First-principles data

| Formula | System | Theory | Remark | Result |
|---|---|---|---|---|
| a free-standing (110) film of 8 cation layers cut from monoclinic (P21/c) ZrO2 | with 3 NH3 taken up on each face per 39 Å² cell | LDA on r2SCAN+rVV10 geometries | not checked against measurements | surface formation energy (mean of both faces, relative to the crystal and free NH3 at 0 K) 0.0 J/m2; E − E_ref (ref.: bulk monoclinic P21/c with isolated NH₃ at 0 K) 7.3 meV per cation; adsorption energy per NH₃ relative to the bare film (negative if favorable) -1.234 eV |
| unsupported 8-cation-layer HfO₂ (-101) slab cleaved from the monoclinic P21/c phase | with 3 H2O taken up on each face per 35 Å² cell | r2SCAN on r2SCAN+rVV10 geometries | the same calculation in r2SCAN+rVV10 missed its lab check | surface formation energy (mean of both faces, relative to the crystal and free H2O at 0 K) -0.3 J/m2; adsorption energy per H₂O relative to the bare film (negative if favorable) -1.386 eV |
| a free-standing (011) film of 6 cation layers cut from monoclinic (P21/c) Hf0.5Zr0.5O2 | Hf and Zr in alternate planes, bare | r2SCAN+rVV10 | not checked against measurements | surface formation energy (mean of both faces) 1.9 J/m2; ΔE vs. bulk monoclinic (P21/c) 735.9 meV per cation; abs. face-to-face vacuum-level offset 0.00 eV |